Calculated properties

amorphous Al2O3 with 7.2 OH per nm², C atom (bonded to 3 H and N; one of 6 alike) of intact adsorbed SiH(NMe2)3, coverage 0.90 per nm² / HSE06 ΔSCF on r2SCAN+rVV10 geometries (remark: its lab check passed, but had no case like this; one small patch, and a learned potential made the glass; the surface is metastable, as it has a lower form) / BE(C 1s) relative to E_vac of the surface prior to adsorption (single-line experimental calibration) 291.36 eV
Si(100)-(2×1):H with H–Si–Si–H dimers, C atom (in C5H9O2; bonded to 3 H and C; one of 2 alike) of reacted acetylacetone (enol) (turned into C5H9O2 (with H from the slab, on Si)), surface coverage 0.85 nm⁻² / HSE06 ΔSCF on r2SCAN+rVV10 geometries (remark: other products may be lower) / BE(C 1s) relative to E_vac of the surface prior to adsorption (single-line experimental calibration) 289.22 eV
clean Rh(111) surface, C atom (in CH3AlCl; bonded to 3 H and Al) of reacted AlMe2Cl (split into CH3AlCl (on Rh) and CH3 (on Rh)), surface coverage 1.01 nm⁻² / r2SCAN ΔSCF on r2SCAN+rVV10 geometries (remark: its lab check passed, but had no case like this; other products may be lower) / C 1s core-level binding energy relative to E_F (calibrated against one experimental peak) 283.09 eV
silanol-terminated SiO₂ (α-cristobalite, (101) face) with 4.9 single ≡Si–OH sites per nm², C atom (in C4H13N2OZr; bonded to 3 H and N; C-N 1.47 Å; one of 3 alike) of the adsorbed product of the step O-Zr(NMe2)3* + H2O → O-Zr(NMe2)2(OH)* + HNMe2 (earlier: Zr(NMe2)4 binds at O-H and loses NMe2 as HNMe2), surface coverage 0.61 nm⁻² / r2SCAN ΔSCF on r2SCAN+rVV10 geometries (remark: its lab check passed, but had no case like this; the product may have lower forms) / BE(C 1s) relative to E_vac of the surface prior to adsorption (single-line experimental calibration) 291.04 eV
clean (0001) surface of β-Si₃N₄, C atom (bonded to 3 H and Al) of intact adsorbed AlMe3, surface coverage 0.67 nm⁻² / r2SCAN ΔSCF on r2SCAN+rVV10 geometries (remark: its lab check passed, but had no case like this; the surface is metastable, as it has a lower form; at best metastable, as a reacted form is lower) / BE(C 1s) relative to E_vac of the surface prior to adsorption (single-line experimental calibration) 290.33 eV
Ir(111), with a quarter layer of O in fcc hollows (2×2), C atom (in C6H14NSi; bonded to H, N and 2 C; one of 2 alike) of reacted SiH3(NiPr2) (split into C6H14NSi (on Ir and O), 2 × H (on Ir) and OH (with O from the slab, with no bond to the surface)), coverage 0.98 per nm² / RPBE ΔSCF on r2SCAN+rVV10 geometries (remark: its lab check passed, but had no case like this; other products may be lower) / C 1s core-level binding energy relative to E_F (calibrated against one experimental peak) 284.71 eV
(2×2)-O_hcp/Ru(0001) at θ_O = 0.25, C atom (bonded to H, O and C, and to Ru of the surface) of intact adsorbed butanal, surface coverage 0.99 nm⁻² / RPBE ΔSCF on r2SCAN+rVV10 geometries (remark: its lab check passed, but had no case like this) / C 1s core-level binding energy relative to E_F (calibrated against one experimental peak) 284.57 eV
bare NiSi(010), in the setting Pnma, whose b is the shortest axis, C atom (in C4F6, which has no bond to the surface; bonded to 2 F and 2 C; one of 2 alike) of reacted octafluorocyclobutane (split into C4F6 (with no bond to the surface) and 2 × F (on Si)), coverage 0.89 per nm² / r2SCAN ΔSCF on r2SCAN+rVV10 geometries (remark: its lab check passed, but had no case like this; the thin slab distorts; the surface is metastable, as it has a lower form; other products may be lower; a charge-transfer final state, so the main line may lie higher) / C 1s core-level binding energy relative to E_F (calibrated against one experimental peak) 290.53 eV
hydroxylated (1̄11) surface of monoclinic HfO₂ with 2.3 terminal and 2.3 bridging OH groups per nm², C atom (in C12H27HfO3; bonded to 3 H and C; one of 9 alike) of the adsorbed product of the step O-H* + Hf(OtBu)4 → O-Hf(OtBu)3* + tBuOH, surface coverage 0.76 nm⁻² / PBEsol ΔSCF on r2SCAN+rVV10 geometries (remark: its lab check passed, but had no case like this; the product may have lower forms) / BE(C 1s) relative to E_vac of the surface prior to adsorption (single-line experimental calibration) 290.20 eV
clean W(110) surface, C atom (in C10H10Hf; bonded to H, 2 C and Hf, and to W of the surface) of reacted HfCp2Me2 (split into C10H10Hf (on W) and 2 × CH3 (on W)), surface coverage 0.88 nm⁻² / r2SCAN ΔSCF on r2SCAN+rVV10 geometries (remark: its lab check passed, but had no case like this; other products may be lower) / C 1s core-level binding energy relative to E_F (calibrated against one experimental peak) 284.67 eV
bare NiAl(110), C atom (bonded to 2 H, O and C; one of 4 alike) of intact adsorbed Si(OEt)4, coverage 1.08 per nm² / r2SCAN ΔSCF on r2SCAN+rVV10 geometries (remark: its lab check passed, but had no case like this; partly dissociated, with a bond stretched by over 18%; the hole is probably overscreened in this small cell) / C 1s core-level binding energy relative to E_F (calibrated against one experimental peak) 286.79 eV
clean Mo(110) surface, C atom (in C11H13Hf; bonded to 3 H and Hf, and to Mo of the surface) of reacted HfCp2Me2 (split into C11H13Hf (on Mo) and CH3 (on Mo)), surface coverage 0.89 nm⁻² / r2SCAN ΔSCF on r2SCAN+rVV10 geometries (remark: its lab check passed, but had no case like this; other products may be lower) / C 1s core-level binding energy relative to E_F (calibrated against one experimental peak) 283.45 eV
OH-terminated amorphous InGaZnO₄ (6.9 OH nm⁻²), C atom (in C2H7InNO; bonded to 3 H and N; one of 2 alike) of the adsorbed product of the step O-In(NMe2)2* + H2O → O-In(NMe2)(OH)* + HNMe2 (earlier: In(NMe2)3 monomer binds at O-H and loses NMe2 as HNMe2), surface coverage 0.86 nm⁻² / PBEsol ΔSCF on r2SCAN+rVV10 geometries (remark: its lab check passed, but had no case like this; one small patch, and a learned potential made the glass; the surface is metastable, as it has a lower form; the product may have lower forms) / BE(C 1s) relative to E_vac of the surface prior to adsorption (single-line experimental calibration) 290.67 eV
clean Si-Co-Si trilayer-terminated CoSi₂(111), C atom (bonded to H, N and C, and to Si of the surface) of intact adsorbed pyrrole, surface coverage 0.91 nm⁻² / RPBE ΔSCF on r2SCAN+rVV10 geometries (remark: its lab check passed, but had no case like this) / C 1s core-level binding energy relative to E_F (calibrated against one experimental peak) 285.39 eV
gaseous 1-isopropylcyclopentadiene (iPrCpH), C atom (bonded to H and 2 C; C-C 1.35 to 1.46 Å; the higher in binding energy of 2 such), molecule in isolation / HSE06 ΔSCF on r2SCAN+rVV10 geometries / C 1s XPS binding energy on the vacuum scale with single-line experimental calibration 290.11 eV / C 1s CLS relative to C coordinated to 4 H in an isolated CH₄ molecule -0.73 eV
distorted, bare (100) slab of cubic TaN, C atom (bonded to 3 H and Si; one of 3 alike) of intact adsorbed SiMe3(NMe2), surface coverage 0.65 nm⁻² / RPBE ΔSCF on r2SCAN+rVV10 geometries (remark: its lab check passed, but had no case like this; the thin slab distorts; the surface is metastable, as it has a lower form; the slab is probably too thin, so it may be 0.4 eV off; at best metastable, as a reacted form is lower; the hole is probably overscreened in this small cell) / C 1s core-level binding energy relative to E_F (calibrated against one experimental peak) 285.41 eV
bare RuAl(110), C atom (bonded to 3 C, and to Ru of the surface) of intact adsorbed Pt(MeCp)Me3, coverage 1.00 per nm² / r2SCAN ΔSCF on r2SCAN+rVV10 geometries (remark: its lab check passed, but had no case like this; partly dissociated, with a bond stretched by over 18%; at best metastable, as a reacted form is lower) / C 1s core-level binding energy relative to E_F (calibrated against one experimental peak) 284.18 eV
bare monoclinic ZrO2(-111), C atom (in C2H3O2; bonded to 2 O and C) of reacted acetic acid (split into C2H3O2 (on Zr) and H (on O)), coverage 0.75 per nm² / r2SCAN ΔSCF on r2SCAN+rVV10 geometries (remark: its lab check passed, but had no case like this; other products may be lower; less sure, as electrons probably drifted into a level that the hole pulls down) / BE(C 1s) relative to E_vac of the surface prior to adsorption (single-line experimental calibration) 293.91 eV
bare Si0.5Ge0.5(100), with buckled dimers (p(2×2)), C atom (bonded to 3 F and C; one of 2 alike) of intact adsorbed hexafluoroacetylacetone (enol), coverage 0.82 per nm² / r2SCAN ΔSCF on r2SCAN+rVV10 geometries (remark: its lab check passed, but had no case like this; one random arrangement of the alloy; less sure, as electrons probably drifted into a level that the hole pulls down) / BE(C 1s) relative to E_vac of the surface prior to adsorption (single-line experimental calibration) 296.82 eV
bare (100) face of MgO, C atom (bonded to 3 H and O) of intact adsorbed MeOH, surface coverage 0.71 nm⁻² / HSE06 ΔSCF on r2SCAN+rVV10 geometries / BE(C 1s) relative to E_vac of the surface prior to adsorption (single-line experimental calibration) 291.41 eV